Calculated properties

PBEsol on r²SCAN geometries predicts that W at the Mo position in cubic Mo-Al compound Mo3Al (#223) (rich limits from the elemental reference phases or the onset of spontaneous vacancy formation, neglecting secondary compound phases) (remark: not checked against measurements) has a solution energy (Mo-rich, W from bulk W) of 0.22 eV and a solution energy (Al-rich, W from bulk W) of -0.10 eV.

harmonic transition-state theory on r²SCAN+rVV10//rev-vdW-DF2 gives the elementary step MoI4* + Zn* ⟶ MoI3* + ZnI* on Zn-precovered Mo(110) at 14.3 Zn per nm² (1.12 nm² surface supercell) (remark: the same calculation in rev-vdW-DF2 missed its lab check on clean surfaces' barriers; the path's real top is probably higher; only an estimate, as no saddle converged; may be too fast, as any rise to the separated fragments isn't counted) a log10 of the forward rate constant in s⁻¹ (200 °C, per site at unit coverages) of 10.6, a log10 of the forward rate constant in s⁻¹ (300 °C, per site at unit coverages) of 10.9 and a log10 of the forward rate constant in s⁻¹ (400 °C, per site at unit coverages) of 11.2.